Task: estimate the r2SCAN+rVV10 result for tricarbonyl(trimethylenemethane)ruthenium adsorbed on a full inhibitor layer of phenol (bound by phenol → C6H5O* + ½ H2; 5.6 per nm²), less one molecule per cell, on clean TiN (100) facet (1.78 nm² of surface per supercell).
Answer: shortest distance from the molecule's C to an inhibitor's H 2.76 Å, height of the precursor's Ru above the undisturbed layer's top heavy atom 3.8 Å and net Bader charge of the adsorbed molecule -0.02 e

Q: What does r2SCAN+rVV10 give for tris(methylcyclopentadienyl)yttrium adsorbed on a full inhibitor layer of aniline (bound by aniline → C6H6N* + ½ H2; 2.7 per nm²), less one molecule per cell, on pristine W(110) (1.48 nm² of surface per supercell) (remark: not checked against measurements)?
A: The molecular adsorption energy (negative if bound) is -1.62 eV.

Q: What does ωB97M-V//r2SCAN+rVV10 give for tetrakis(dimethylamido)hafnium adsorbed on a full inhibitor layer of HCOOH (bound by HCOOH + OH* → CHO2* + H2O; 6.7 per nm²), less one molecule per cell, on amorphous HfO₂ surface bearing 6.7 OH groups per nm² (1.19 nm² of surface per supercell) (remark: not checked against measurements; one patch of a glass that a learned potential made)?
A: The molecular adsorption energy (negative if bound) is -1.37 eV.

Q: What does transition-state theory on rev-vdW-DF2//r2SCAN+rVV10 give for tricarbonyl(trimethylenemethane)ruthenium adsorbed on a full inhibitor layer of (tert-butyl)(dimethylamino)dimethylsilane (bound by SiMe2(tBu)(NMe2) → SiC8H20N* + ½ H2; 1.9 per nm²) on pristine Ru(0001) (1.57 nm² of surface per supercell) (remark: not checked against measurements; it binds more strongly between the inhibitors; with estimated vibrations)?
A: The log10 of the rate constant of molecular desorption in s⁻¹ (150 °C) is 12.5.

Task: estimate the optB88-vdW//r2SCAN+rVV10 result for the reaction O-[C3H9Si]* + MoCl5 → O-MoCl4* + [C3H9Si]Cl at a full inhibitor layer of (dimethylamino)trimethylsilane (bound by SiMe3(NMe2) + H* → SiC3H9* + C2H7N; 2.5 per nm²), less one molecule per cell, on α-cristobalite SiO₂(101) with 4.9 Q³ silanols per nm² (1.63 nm² of surface per supercell) (remark: not checked against measurements).
Answer: reaction energy (from the separated reactants to the adsorbed products) -0.14 eV and reaction energy (from the separated reactants to the separated products) -0.17 eV